* SrCaPBr (R3m): RPA@r²SCAN E_f -1.8 eV atom⁻¹
* cesium potassium palladium germanide (CsKPdGe2) (P-6m2): r2SCAN meta-GGA lowest optical-branch frequency at the BZ center (negative for an imaginary mode) 22.85 cm^-1
* intermetallic HfPdCuGa2 (I-4m2), on the lattice of HfPdCuSi2: GGA-PBEsol (remark: without LO-TO splitting) top zone-centre optical mode 350 cm^-1
* barium copper sulfide (BaCu2S2) (I4_1/amd): r2SCAN meta-GGA (remark: without LO-TO splitting) top zone-centre optical mode 394 cm^-1
* KCdP (P-6m2): r2SCAN meta-GGA volumetric mass density 3.580 g/cm^3, mean nearest-neighbor separation 2.883 angstrom, cell parameter a 4.382 angstrom, unit-cell parameter c 5.091 angstrom, average of the 12 shortest interatomic distances from the K site 3.589 angstrom
* calcium lanthanum tantalum oxide (Ca2LaTaO6) (R-3): MACE-MPA-0 (machine-learned potential) elastic constant C44 55.54 GPa, ν_VRH 0.290, polycrystalline P-wave velocity 6.058 km s⁻¹, transverse wave speed c_T in a polycrystalline solid 3.295 km s⁻¹, Debye characteristic temperature from elastic data 445.6 K
* intermetallic Nb3Mo2Ru (P4/mmm): r2SCAN meta-GGA average volume per atom 16 Å³/atom
* In3SbSe2 (Immm), at 0.5 GPa: GGA-PBEsol average volume per atom 25 Å³/atom
* Cd2Sn2SeTe3 (R3m): GGA-PBEsol DOS within ~0.2 eV of E_F 0.149 states/eV per atom
* Hf4Sb3AsBi4 (I4mm): GGA-PBEsol compression modulus 88 GPa
* Cr4PtGaS8 (F-43m): GGA-PBEsol DOS within ~0.4 eV of E_F 0.452 states/eV per atom, spin polarization near the Fermi level 54.34 %, max. atomic spin moment m_s 2.595 μB
* CuAl3 (Pmmn): rSCAN DOS within ~0.2 eV of E_F 0.281 states/eV per atom